Computed values

crystal & symmetry & case & method & remark & result \\
\hline
In1 Ni3 & #194 & vanadium-for-Ni substitution, site fraction 1/18 & DFT (PBEsol) & - & density of states N(E) averaged over approximately E$_{F}$ ± 0.4 eV 1.010 states/eV per atom; net magnetic moment of the simulation cell (spin only) 0.000 Bohr magnetons; maximum local spin moment 0.000 Bohr magnetons \\
ordered Cd$_{0.25}$Zn$_{0.75}$Se$_{0.75}$Te$_{0.25}$(11$\bar{2}$0) slab & #156 & 4.1 Å thin film & HISS & - & calculated E$_{g}$ 3.82 eV \\
Sr2TiRuO6 & Fm-3m & - & r2SCAN meta-GGA & doubtful & density of states N(E) averaged over approximately E$_{F}$ ± 0.4 eV 0.230 states/eV per atom \\
CoPd & P3m1 & Li substituting for Pd (site 3 of 6), 16.7% Li & DFT (PBEsol) & - & cell parameter a 2.628 Å; c-axis lattice parameter 25.05 Å; average distance from the impurity site to the 12 nearest atoms 2.631 Å; change in average atomic volume -1.829 % \\
RbMgAuTe2 & C2/m & neutral Rb-on-Au antisite, 30-atom cell & r2SCAN meta-GGA & - & average outward movement of the atoms coordinating the defect site 0.740 Å; max. displacement of host atoms 0.831 Å \\
HgZnSeTe & Pm & - & r2SCAN meta-GGA & - & cell parameter a 7.522 Å; lattice parameter b 4.325 Å; c-axis lattice parameter 10.63 Å \\
Ca1 Ga6 Pt1 & #123 & - & DFT (PBEsol) & - & density of states N(E) averaged over approximately E$_{F}$ ± 0.4 eV 0.287 states/eV per atom \\
Cl2 Se2 Th1 & #12 & - & rVV10 & - & mean atomic volume 29.6 Å^3/atom \\
Hf2 Se4 Ta1 Te2 & #156 & - & r2SCAN+D3(BJ) & - & density of states N(E) averaged over approximately E$_{F}$ ± 0.4 eV 0.309 states/eV per atom \\
Ni3 Ta2 & #129 & - & r2SCAN meta-GGA & - & mean atomic volume 13.4 Å^3/atom \\
Br6 Cr1 Mg1 Rb1(11$\bar{2}$0) slab & #149 & 6.6 Å thin film & HSE06 hybrid DFT & - & mean nearest-neighbor separation 2.542 Å; film thickness (nucleus to nucleus) 6.543 Å; smallest interatomic separation 2.380 Å \\
As4 Ca3 Eu1 Ge2 & #8 & - & DFT (PBEsol) & - & mean atomic volume 23.8 Å^3/atom \\